Calculated properties

compound & symmetry & system & method & remark & result \\
\hline
Ni3Ge & - & (100) film, about 9 Å thick, with Ru for the outermost Ni & HISS & - & DOS within ~0.2 eV of E$_{F}$ 0.527 states/eV per atom \\
Mo$_{2}$Ta$_{5}$(001) surface & C2/m & 21.5 Å film & DFT (PBEsol) & - & DOS within ~0.2 eV of E$_{F}$ 0.863 states/eV per atom \\
NaOsOCl4 & C2/m & sheet, 1 layer & v2-sregTM & - & DOS within ~0.2 eV of E$_{F}$ 0.613 states/eV per atom \\
HfPdZn$_{4}$(101) surface & P4/mmm & 11.5 Å film & DFT-LDA & - & DOS within ~0.2 eV of E$_{F}$ 0.532 states/eV per atom \\
SrAg2GeSi (100) & I4mm & 8.7 Å film & DFT (PBEsol) & - & DOS within ~0.2 eV of E$_{F}$ 0.379 states/eV per atom \\
Al$_{2}$Au$_{2}$Zr(100) surface & P4/nmm & 8.1 Å film & HISS & - & DOS within ~0.2 eV of E$_{F}$ 0.402 states/eV per atom \\
Al$_{4}$Ni$_{5}$Sc(110) surface & P4/mmm & 6.1 Å film & DFT (PBEsol) & - & DOS within ~0.2 eV of E$_{F}$ 0.596 states/eV per atom \\
Ag$_{5}$IrSc$_{6}$(010) surface & Cmmm & 21.4 Å film & hybrid DFT (HSE06) & - & DOS within ~0.2 eV of E$_{F}$ 0.563 states/eV per atom \\
Ag$_{2}$Ga$_{2}$Zn$_{3}$(100) surface & C2/m & 13.0 Å film & r2SCAN+SOC & doubtful & DOS within ~0.2 eV of E$_{F}$ 0.327 states/eV per atom \\
CuPt$_{2}$Si$_{2}$Sr & P$\bar{3}$m1 & - & r2SCAN+SOC & - & DOS within ~0.2 eV of E$_{F}$ 0.332 states/eV per atom \\
Ta2Mo & C2/m & (100) surface, 4.0 Å film & r2SCAN+SOC & doubtful & DOS within ~0.2 eV of E$_{F}$ 1.423 states/eV per atom \\
Ni$_{2}$P$_{2}$Sc(100) surface & I4/mmm & 7.4 Å film & DFT (PBEsol) & - & DOS within ~0.2 eV of E$_{F}$ 0.527 states/eV per atom \\
AuBiIn(11$\bar{2}$0) surface & P6$_{3}$mc & 9.0 Å film & DFT (r2SCAN) & - & DOS within ~0.2 eV of E$_{F}$ 0.308 states/eV per atom \\
Mg$_{5}$NiZn$_{4}$(110) surface & P4/mmm & 4.5 Å film & DFT (r2SCAN) & doubtful & DOS within ~0.2 eV of E$_{F}$ 0.421 states/eV per atom \\
Fe$_{4}$NiPt$_{3}$(110) surface & P4/mmm & 3.8 Å film & SOGGA & - & DOS within ~0.2 eV of E$_{F}$ 1.025 states/eV per atom; spin polarization P close to the Fermi level -56.83 %; largest atomic spin magnetic moment 3.058 μ_B \\
AlCaZn$_{3}$(100) surface & I4mm & 8.3 Å film & DFT (PBEsol) & - & DOS within ~0.2 eV of E$_{F}$ 0.485 states/eV per atom \\